| Compound | Space group | Case | observed | Theory | Remark | Result |
|---|---|---|---|---|---|---|
| Ti₄GeSb₂(110) surface | I4/mcm | - | - | r²SCAN | - | molecular NH₃ adsorption energy (DFT, r2SCAN) -0.95 eV |
| MgHfCu4 | F-43m | (100) surface | - | r²SCAN | - | surface energy σ 1.81 J m-2 |
| Fe₂W₃Si₃(101̄0) surface | P6₃/mcm | - | - | r²SCAN | - | surface energy σ 2.02 J m-2 |
| Zn2TiO4 | P4322 | - | - | r²SCAN | - | high-frequency dielectric constant ε_∞ (r2SCAN) 4.81 |
| Al₁₆Cu₁₆PoSe₁₆S₁₅ | C2 | - | - | r²SCANh | - | net spin moment 0.00 Bohr magnetons per atom |
| ordered Hf₀.₅Ti₀.₅O₂ | P1̄ | temperature: 300, carriers: electrons, doping: 19 | - | r²SCAN | - | AMSET n-type PF_best/PF_worst at room temperature and the optimal doping for the best axis 1.8; peak dimensionless figure of merit for electron carriers at room temperature with an assumed phonon thermal conductivity κ_ph 0.32; electron DP constant 1.2 eV; high-frequency dielectric constant ε_∞ used in the AMSET calculation 5.3; static relative permittivity supplied to AMSET 24.3; effective polar-mode energy E_po 75 meV |
| MgIn₂S₄ (magnesium thioindate) | Imma | (211) surface | - | LDA | - | surface energy σ 0.66 J m-2 |
| IrCaSi₂(110) surface | Cmcm | - | - | r²SCAN | - | surface energy σ 1.18 J m-2 |
| InYS₃ | Pnma | - | - | r²SCAN | - | enthalpy of formation -1.50 eV per atom |
| Ge3TeS2 | P3m1 | - | - | r²SCAN, over all directions | - | electron effective mass m* 0.22 mₑ |
| B2 AuMg(211) surface | - | - | - | r²SCAN | - | surface energy σ 1.03 J m-2 |
| Dy10Sn3Sb3 | P-62m | - | - | r²SCAN+rVV10 | - | bulk modulus 73 GPa |
| InSnSb | P3m1 | - | - | the RPA on formation and cohesion (on r²SCAN's orbitals) | from white Sn | ΔE_f^RPA -0.02 eV per atom |
| ordered Cd₀.₆Zn₀.₄Se₀.₈S₀.₂ | Imm2 | - | - | r²SCAN+rVV10 | - | G-modulus 20 GPa; Young's modulus of elasticity 53 GPa |
| PtY₄S₂ | R3̄m | - | - | r²SCAN+rVV10 | - | enthalpy of formation -1.61 eV per atom |
| L21 InAu₂Sc | - | neutral missing In atom | - | r²SCAN | - | net magnetic moment of the vacancy supercell relative to the pristine supercell 0.00 μB |
| LaGaO3 | Pm-3m | - | LaGaO3 (perovskite, Pnma): density 7.208 g/cm³ (from unit-cell volume) | r²SCAN | - | crystal density 7.31 g cm⁻³; energy relative to competing phases 40 meV per atom; atomisation energy per atom 5.98 eV per atom |
| Ag₂₄SbO₃₂P₇ | I23 | - | - | r²SCANh | - | net spin moment 0.00 Bohr magnetons per atom |
| Pb₃FeMn₂(110) surface | Cmmm | - | - | r²SCAN | - | surface energy σ 0.73 J m-2 |
| TcIn₃₁Te₁₆Se₃₂ | Cm | - | - | r²SCAN+rVV10 | - | G-modulus 11 GPa; Young's modulus of elasticity 27 GPa |
| Fe(CH₆N₄S)₂(SCN)₂ | P1̄ | - | - | r²SCAN+rVV10 | - | net spin moment 0.00 Bohr magnetons per atom |
| chalcopyrite cadmium silicon diarsenide | - | - | band gap 1.55 eV (chalcopyrite, 298 K, direct), band gap 1.6 eV (chalcopyrite, 298 K) | HSE06 | - | theoretical minimum vertical gap between the valence and conduction bands 1.44 eV; theoretical E_g^SOC 1.39 eV |
| anti-ThCr2Si2-type BiGd₂O₂(101) surface | - | - | - | r²SCAN | - | molecular H₂ adsorption energy (DFT, r2SCAN) -0.11 eV |
| K₂SiTe₅ | I4/mcm | - | - | HSE06 | - | theoretical band gap 1.10 eV |
| Pm16TeSe7O48 | P-1 | - | - | r²SCAN | - | crystal density 6.61 g cm⁻³; energy relative to competing phases 52 meV per atom |
| U₃RbO₉ | P6/mmm | - | - | r²SCAN | - | atomic volume 17.9 A^3/atom |
| PrAuGe | P63mc | - | - | r²SCAN | - | enthalpy of formation -0.93 eV per atom |
| FeSr₄O₆ | C2/c | - | - | r²SCAN | - | maximum on-site magnetic moment 3.11 μB; magnetisation μ_0M 0.00 T; magnetic energy difference ΔE = E_other − E_FM (lowest-energy other order) -2 meV per magnetic atom |
| MnCd₃Hg₈Te₁₂(101) surface | P1 | - | - | r²SCAN+rVV10 | - | surface energy σ 0.35 J m-2 |
| Nb₂₀Ge₁₄C | P3̄1m | - | - | r²SCAN | - | enthalpy of formation -0.50 eV per atom |
| Sc₄AsS₂(023) surface | Cmcm | - | - | r²SCAN | - | surface energy σ 1.00 J m-2 |
| Ti₇Al₂O₁₅ | C2/m | - | - | r²SCAN | the magnetic order is undecided | net spin moment 0.13 Bohr magnetons per atom |